DFT results

α-PbO<sub>2</sub>-structured TiO<sub>2</sub> with 1 Ti replaced by Pb and 2 O replaced by F in a cell of 16 formula units, lowest in energy of the arrangements tried, cell shape and volume relaxed by LDA (remark: the same calculation in r2SCAN+rVV10 missed its lab check; the rutile cell can't hold a distortion that may lower it; the α-PbO2-type cell is partly reconstructed; these methods wrongly put other TiO2 phases below rutile; the α-PbO2-type cell's phonons weren't tested) -> energy relative to the rutile phase -35.3 meV per formula unit
anatase TiO2 with 1 Sr for Ti and 2 Ta for Ti in 16 formula units, lowest arrangement found, stress-free by PBEsol (remark: the same calculation in r2SCAN+rVV10 missed its lab check; the rutile cell can't hold a distortion that may lower it; these methods wrongly put other TiO2 phases below rutile) -> energy relative to the rutile phase -65.1 meV per formula unit
α-PbO2-type TiO2 with 1 In for Ti and 1 V for Ti in 16 formula units, lowest arrangement found, stress-free by PBEsol (remark: the same calculation in r2SCAN+rVV10 missed its lab check; these methods wrongly put other TiO2 phases below rutile; the α-PbO2-type cell's phonons weren't tested) -> energy relative to the rutile phase -31.9 meV per formula unit
anatase TiO<sub>2</sub> co-doped with 1 Gd substituting for Ti and 1 interstitial H per 16 formula units, lowest in energy of the arrangements tried, cell shape and volume relaxed by LDA (remark: the same calculation in r2SCAN+rVV10 missed its lab check; the rutile cell can't hold a distortion that may lower it; these methods wrongly put other TiO2 phases below rutile) -> energy relative to the rutile phase -20.8 meV per formula unit
(Er, Ta) co-doped TiO<sub>2</sub> in the α-PbO<sub>2</sub> structure (1 Er and 1 Ta on Ti sites per 16 f.u.), lowest in energy of the arrangements tried, cell shape and volume relaxed by HSE06 on r2SCAN+rVV10 geometries (remark: the same calculation in r2SCAN+rVV10 missed its lab check; the rutile cell can't hold a distortion that may lower it; the frozen 4f shell biases this method; these methods wrongly put other TiO2 phases below rutile; the α-PbO2-type cell's phonons weren't tested) -> energy relative to the rutile phase -30.9 meV per formula unit
anatase cell of 16 TiO<sub>2</sub> units with 1 Nd and 1 Ta occupying Ti positions, lowest in energy of the arrangements tried, cell shape and volume relaxed by LDA (remark: the same calculation in r2SCAN+rVV10 missed its lab check; the rutile cell is partly reconstructed; the rutile cell can't hold a distortion that may lower it; these methods wrongly put other TiO2 phases below rutile) -> energy relative to the rutile phase -20.3 meV per formula unit
anatase TiO<sub>2</sub> with 4 Ti replaced by V and 1 Ti vacancy per 16 f.u., lowest in energy of the arrangements tried, cell shape and volume relaxed by r2SCAN+rVV10 (remark: this method missed its lab check; these methods wrongly put other TiO2 phases below rutile) -> energy relative to the rutile phase -17.0 meV per formula unit
Ce-doped brookite TiO<sub>2</sub> (1 Ce on Ti sites per 16 f.u.), at equilibrium lattice parameters by PBEsol (remark: the same calculation in r2SCAN+rVV10 missed its lab check; the rutile cell can't hold a distortion that may lower it; these methods wrongly put other TiO2 phases below rutile; the brookite cell's phonons weren't tested) -> energy relative to the rutile phase -51.6 meV per formula unit
α-PbO2-type TiO2 with 1 La for Ti and 1 Cl for O in 16 formula units, lowest arrangement found, stress-free by HSE06 on r2SCAN+rVV10 geometries (remark: the same calculation in r2SCAN+rVV10 missed its lab check; the rutile cell can't hold a distortion that may lower it; the α-PbO2-type cell is partly reconstructed; these methods wrongly put other TiO2 phases below rutile; the α-PbO2-type cell's phonons weren't tested) -> energy relative to the rutile phase -15.4 meV per formula unit